Calculations on interstitial O in monoclinic HfO2 [P21/c] (charge -1, spin 1/2, about C1 symmetry, nucleus: O with 2 O at 2.03 to 2.30 Å and 3 Hf at 2.10 to 2.35 Å, part of the defect and with the most spin) with PBEsol on HSE06 geometries (remark: this charge is never the stable one) yield an isotropic ¹⁷O hyperfine coupling a of -35.0 MHz, an axial ¹⁷O hyperfine coupling b (A∥ = a + 2b) of -84.3 MHz, a quadrupole coupling eQVzz/h of ¹⁷O of -7.16 MHz and a net spin on the atom (in its Voronoi cell) of 0.530 electrons. Calculations on the point defect Pt_i in α-quartz silicon dioxide (charge +1, spin 1/2, about C2 symmetry, nucleus: O with 2 Si at 1.67 Å and 1 Pt at 2.05 Å, 2.05 Å from the atom with the most spin, mean of 2 alike) with DD-PBE0 on HSE06 geometries yield an isotropic ¹⁷O hyperfine coupling a of -7.34 MHz, an axial ¹⁷O hyperfine coupling b (A∥ = a + 2b) of -2.58 MHz, a quadrupole coupling eQVzz/h of ¹⁷O of 5.90 MHz and a net spin on the atom (in its Voronoi cell) of 0.016 electrons.